Simulation summary

TaNbCAs (P-3m1, no. 164) by r2SCAN => electrons per atom (filled shells, Ta 5d) 3.9, band centre from the Fermi level (filled shells, Ta 5d) -4.13 eV, electrons per atom (filled shells, Nb 4d) 4.1, band centre from the Fermi level (filled shells, Nb 4d) -3.83 eV, electrons per atom (filled shells, C 2p) 3.3, band centre from the Fermi level (filled shells, C 2p) -5.04 eV